Computed values

At the mTASK level, Cs2H5In (space group P4/mmm) (uniaxially strained by +2% along [110], zero transverse strain) (remark: doubtful: the differences between the cells may be largely numerical noise or rounding) shows an electron effective mass of 0.59 m_0.
According to WC, beta-USi2 (space group P6/mmm) (+3% biaxial strain in the (10-10) plane) has a density of states within about 0.2 eV of the Fermi energy of 1.811 states/eV per atom, a ⟨v_F⟩ of 1.717 10⁵ m/s, a spin polarization P close to the Fermi level of 46.01 % and a highest spin moment of any atom of 1.364 μ_B.
At the r²SCAN0 level, PbPtO3 (space group Cmcm) shows a theoretical band gap of 2.4 eV.
According to rev-vdW-DF2, AuGaSeTe (space group P-6m2) has a formation energy of -0.1 eV atom⁻¹.